Formula	System	Method	Isotropic ¹⁴N hyperfine coupling a [MHz]	Axial ¹⁴N hyperfine coupling b (A∥ = a + 2b) [MHz]	Quadrupole coupling eQVzz/h of ¹⁴N [MHz]	Net spin on the atom (in its Voronoi cell) [electrons]
beta-Si₃N₄	Cr_Si center, charge -2, spin 2, about Cs symmetry, nucleus: N with 2 Si at 1.64 Å and 1 Cr at 2.00 Å, 2.0 Å from the atom with the most spin, mean of 2 alike	PBEsol on HSE06 geometries	-1.27	-0.30	0.94	0.080